{"formula": "F-43m SiC(100) on Fm-3m BaSe(100)", "xc": "r2SCAN+rVV10", "W_sep [J/m²]": 1.12, "shortest interfacial contact distance [angstrom]": 1.98, "interfacial dipole [eV]": 2.98}
{"formula": "Fm-3m LaS(100) on P4/mmm MnIr(110)", "xc": "r2SCAN+rVV10", "W_sep [J/m²]": 2.22, "shortest interfacial contact distance [angstrom]": 2.56, "ΔΦ (LaS relative to MnIr) [eV]": -2.81}
{"formula": "Na(110)/Mo2C(110) (ζ-Fe2N structure) interface", "xc": "r2SCAN+rVV10", "W_sep [J/m²]": 1.43, "work of adhesion W_ad (at most 2γ_metal) [J/m²]": 0.526, "contact angle θ [deg]": 0, "interfacial distance [angstrom]": 1.95}
{"formula": "B2 PrMg(110)/bcc Nb(110) junction", "xc": "r2SCAN+rVV10", "W_sep [J/m²]": 2.64, "shortest interfacial contact distance [angstrom]": 2.89, "ΔΦ (PrMg relative to Nb) [eV]": -1.18}